Calculated properties

Compound & System & Functional & Bader charge of the Gd atom in charge state 0 [e] \\
\hline
C-type scandium oxide & Gd_Sc center, Wyckoff position 24d, coordinated by 6 O at an average distance of 2.12 Å & r²SCAN & 2.14 \\